Computed values

Calculations on orthorhombic Sr3PtZn3 [Imm2, #44] with r²SCAN, from the optical spectrum yield a plasma energy of the free electrons of 4.08 eV.

Calculations on monoclinic Sc2Zr3N4 [C2/m, #12] with r2SCAN yield a logarithmic mean energy of the phonons that couple in r2SCAN of 32.2 meV, a London penetration depth without defects in r2SCAN of 57 nm, a coherence length without defects in r2SCAN of 181 nm, a spread of the superconducting gap over the Fermi surface in r2SCAN of 61 %, a product of λ and the phonons' mean square energy in r2SCAN of 855 meV² and a depairing current density without defects of 17.1 MA/cm².

With r²SCAN+U, we obtain for orthorhombic Ti3VO8 [C222, #21] (remark: the magnetic order is undecided) a largest atomic moment of 0.78 μB, a magnetisation of 0.08 T and a lead of parallel spins over the best other order of 0.0 meV per magnetic atom.

With r2SCAN, we obtain for monoclinic BaZnMoF7 [P21/c, #14] a formation energy of -3.10 eV/atom.

With HSE06, we obtain for cubic Sc3Al5O12 [Ia-3d, #230] a calculated least direct gap of 5.90 eV, a density of 3.87 g/cm³ and an energy above competing phases of 32 meV/atom.

Calculations on cubic Fe3Al [Fm-3m, #225] with r2SCAN yield a density of 6.70 g/cm³, an energy above competing phases of 46 meV/atom, a cohesive energy of 4.54 eV/atom and a states at Fermi level of 1.13 per eV per atom. In experiments on it, the density is 6720 kg/m³ (DO3, nominal Fe3Al, alloy listed with about 2.5 wt% Cr and 1 wt% Nb).

With anisotropic Eliashberg theory in r²SCAN, we obtain for monoclinic Sc5Co2 [C2/c, #15] a superconducting temperature by anisotropic Eliashberg theory in r2SCAN, with any correction for spin-orbit coupling of 5.0 K.

With GLLB-SC, we obtain for rhombohedral Sc3GaO6 [R-3, #148] a calculated excess of the least direct gap over the band gap in GLLB-SC of 0.09 eV.